Within hybrid DFT (HSE06), the complex formed by a substitutional Zr impurity at the Hf site and a substitutional C impurity at the O site in m-hafnia is found to have a metastable (+5/+4) thermodynamic transition level above the valence band edge of 1.40 eV, a metastable (+5/+4) thermodynamic transition level below the conduction band edge of 4.29 eV, a metastable (+3/+2) thermodynamic transition level above the valence band edge of 2.93 eV, a metastable (+3/+2) thermodynamic transition level below the conduction band edge of 2.76 eV, a metastable (+2/+1) thermodynamic transition level above the valence band edge of 2.75 eV and a metastable (+2/+1) thermodynamic transition level below the conduction band edge of 2.93 eV.
The complex formed by a missing O atom and a substitutional Ta impurity at the Hf site in HZO (Pc, monoclinic) (ordered mixed crystal) was studied in DFT (r2SCAN) (remark: some electrons of Ta_Hf–v_O(-5) may be the host's own; Ta_Hf–v_O(-5) may not be converged), where its metastable (-4/-5) thermodynamic transition level above the valence band edge equals 4.73 eV.
F on O's site next to interstitial H in monoclinic ZrO2 (P21/c) was studied in hybrid DFT (HSE06), where its metastable (+2/+1) thermodynamic transition level above the valence band edge equals 4.84 eV, its metastable (+2/+1) thermodynamic transition level below the conduction band edge equals 0.37 eV, its metastable (+1/0) thermodynamic transition level above the valence band edge equals 2.70 eV and its metastable donor ionization energy (+1/0) equals 2.51 eV.
The complex formed by a substitutional N impurity at the O site and a substitutional As impurity at the Si site in quartz (silica) (P3<sub>2</sub>21, trigonal) was studied in DFT (r2SCAN) (remark: the host may rearrange around As_Si–N_O(-2)), where its metastable (-1/-2) thermodynamic transition level above the valence band edge equals 4.80 eV.
Mg on Cu's site next to Mg on Cu's site in Cu2O (Pn-3m) was studied in DFT (r2SCAN) (remark: the host may rearrange around Mg_Cu–Mg_Cu(0)), where its metastable (+1/0) thermodynamic transition level above the valence band edge equals 0.06 eV.
Within hybrid DFT (HSE06), the complex formed by a substitutional Ti impurity at the Si site and a substitutional Ge impurity at the Si site in beta-silicon nitride is found to have a metastable (-1/-2) thermodynamic transition level above the valence band edge of 5.34 eV and a metastable (-1/-2) thermodynamic transition level below the conduction band edge of 0.44 eV.
Within DFT (r2SCAN), the complex formed by a substitutional Li impurity at the Ga site and a substitutional Li impurity at the Ga site in monoclinic gallium(III) oxide is found to have a metastable (-1/-2) thermodynamic transition level above the valence band edge of 1.18 eV and a metastable (-2/-3) thermodynamic transition level above the valence band edge of 1.43 eV.
The complex formed by a H interstitial defect and a H interstitial defect in zirconium silicate (I4<sub>1</sub>/amd, tetragonal) was studied in hybrid DFT (HSE06), where its metastable (-1/-2) thermodynamic transition level above the valence band edge equals 5.05 eV and its metastable (-1/-2) thermodynamic transition level below the conduction band edge equals 1.40 eV.
O on P's site next to Te on P's site in zinc-blende GaP (F-43m) was studied in hybrid DFT (HSE06) (remark: the host may rearrange around O_P–Te_P(0)), where its metastable (+1/0) thermodynamic transition level above the valence band edge equals 0.55 eV and its metastable donor ionization energy (+1/0) equals 1.69 eV.
Within DFT (r2SCAN), a substitutional Si impurity at the Sc site in cubic scandia is found to have a metastable (+1/0) thermodynamic transition level above the valence band edge of 4.43 eV and a metastable acceptor ionization energy (0/-1) of 4.19 eV.
Within hybrid DFT (HSE06), the complex formed by a substitutional Y impurity at the Ti site and a substitutional N impurity at the O site in anatase (titanium dioxide) (remark: N_O–Y_Ti(+6) may not be converged; the host may rearrange around N_O–Y_Ti(+6)) is found to have a metastable (+6/+5) thermodynamic transition level above the valence band edge of 1.66 eV and a metastable (+6/+5) thermodynamic transition level below the conduction band edge of 1.98 eV.
As on Si's site next to Si on C's site in 4H-SiC (P63mc) was studied in DFT (r2SCAN) (remark: As_Si–Si_C can rearrange into a lower defect), where its metastable acceptor ionization energy (0/-1) equals 2.64 eV.